Crystal	System	Functional	Remark	Reaction energy per added molecule (from 0 to 0.7 per nm²) [eV]	Reaction energy per added molecule (from 0.7 to 1.3 per nm²) [eV]	Reaction energy per added molecule (from 1.3 to 2 per nm²) [eV]	Reaction energy per added molecule (from 2 to 2.7 per nm²) [eV]	Reaction energy per added molecule (from 2.7 to 4 per nm²) [eV]	Reaction energy per added molecule (from 4 to 4.7 per nm²) [eV]
pristine W(110)	inhibitor layer of acetone (bound by acetone → C3H5O* + ½ H2), surface cell area 1.48 nm²	r2SCAN+rVV10	this method missed its lab check on layers' densities and losses	-2.08	-2.12	-2.15	-2.35	-1.23	-0.75